Calculated properties

rhombohedral InSbSeTe₂ in #160, 2D slab, 1L by PBE+D3(BJ) (remark: doubtful) => E_vac − E_VBM 5.3 eV